| Formula | Symmetry | Method | V/N [Å³/atom] |
|---|---|---|---|
| Ag₂FeS₄Si | No. 7 | DFT (r2SCAN) | 20.8 |